Te<sub>2</sub>Se (#160), P = 0.5 GPa
functional: PET-MAD-S 1.6+D3(BJ) (machine-learned potential)
volume: 30.1 Å³/atom

Al<sub>3</sub>GaIn<sub>2</sub>Sb<sub>6</sub> (#157)
functional: SevenNet-l3i5 (machine-learned potential)
remark: without LO-TO splitting
highest zone-center phonon frequency: 264 cm-1

ordered Ba<sub>0.5</sub>Sr<sub>0.5</sub>I<sub>2</sub> (#166)
functional: rev-vdW-DF2
volume: 45.5 Å³/atom

GaCuO<sub>2</sub> (#12)
functional: HSE06
calculated band gap: 2.43 eV
experiment: GaCuO2 (delafossite): optical gap 3.6 eV (direct absorption edge)

ordered Ba<sub>0.75</sub>Ca<sub>0.25</sub>HN (#107)
functional: PBEsol+D3
remark: doubtful: the cell and its end members may not have kept one structure
energy of mixing from BaHN and CaHN in the I4mm structure: 45.60 meV/atom

CaAg<sub>2</sub>SiSSe<sub>3</sub> (#8)
functional: BEEF-vdW
mean electron effective mass: 0.20 m_e

MgZn2STeSe (C2)
functional: PET-MAD-S 1.6 (machine-learned potential)
volume: 24.6 Å³/atom

InTlK<sub>2</sub>Cl<sub>8</sub> (#82)
functional: r²SCAN
density: 3.092 g/cm³
mean distance to the nearest neighbour: 2.555 Å
lattice constant a: 6.934 Å
lattice constant c: 15.21 Å
mean distance from Tl to its 4 nearest neighbours: 2.462 Å
mean distance from In to its 4 nearest neighbours: 2.390 Å